HSE06 gives Mg on Si's site next to interstitial K in alpha-quartz SiO2 (space group P3221) (charge 0, spin 1/2, about C1 symmetry, nucleus: K with 9 O at 2.43 to 3.07 Å and 1 Mg at 2.78 Å, part of the defect, 4.28 Å from the atom with the most spin) (remark: HSE06, which gave the structure, may spread the hole too far) an eQV_zz/h for the potassium-39 nucleus of -3.07 MHz, a nuclear quadrupole coupling asymmetry η of 0.34, a net spin within the atom's Voronoi cell of 0.005 electrons, a local p-channel spin population (PAW-sphere projection) of 0.003 electrons and a d-orbital spin population in the atom's PAW sphere of 0.001 electrons.